DFT results

additional gallium atom in the amorphous In2O3 matrix, charge +3, mean over cells' lowest sites; r²SCAN (remark: a learned potential made the glass); net Bader charge of Ga 1.92 e; spin moment of the whole cell (N↑ − N↓) 0 Bohr magnetons
zincblende GaAs in F-43m, complex of a vacant As site and interstitial H (Va_As–H_i), charge +2, atom: Ga with 3 As at 2.39 to 2.40 Å, 2.9 Å from the defect; r²SCAN; QTAIM atomic charge of Ga in the ground state 0.64 e; defect-induced change in the Bader charge on gallium -0.03 e